First-principles data

formula	space group	system	method	out-of-plane strain ε⊥ for the (001) orientation [%]
Na2Zn2SiSe	P4mm, no. 99	-3% biaxial strain in the (001) plane	DFT (PBEsol)	2.113
neodymium cuprate (Nd2CuO4)	I4/mmm, no. 139	-1.5% biaxial strain in the (001) plane	DFT (PBEsol)	0.961
NiCu2Zn	P4/mmm, no. 123	+1% biaxial strain in the (001) plane	DFT (PBEsol)	-1.213
epsilon-titanium hydride	-	+0.8% biaxial strain in the (001) plane	DFT (r2SCAN)	-0.909
chalcopyrite-type zinc tin antimonide	-	+2.4% biaxial strain in the (001) plane	DFT (PBEsol)	-2.516
NdAlSi	I4_1md, no. 109	+1.5% biaxial strain in the (001) plane	DFT (PBE)	-0.742
chalcopyrite-type LiPN2	-	-0.5% biaxial strain in the (001) plane	DFT (PBE)	0.549
Si2GeSn	P-4m2, no. 115	-1% biaxial strain in the (001) plane	DFT (PBEsol)	0.820